First-principles data

1. clean NiSi(010) slab (Miller indices referred to the Pnma cell with b shortest), surface Ni atom (bonded to 4 Si, and to I of the adsorbate; 0.1 Å above the adsorbate-free surface's top heavy atom; one of 2 alike) beside intact adsorbed SiI4, surface coverage 0.89 nm⁻²: PBEsol ΔSCF on r2SCAN+rVV10 geometries (remark: its lab check passed, but had no case like this; the thin slab distorts; the surface is metastable, as it has a lower form; partly dissociated, with a bond stretched by over 18%; its calibration, in a metal, may not carry over; at best metastable, as a reacted form is lower) Ni 2p3/2 BE (vs. E<sub>F</sub>, one-point calibration to experiment) 852.95 eV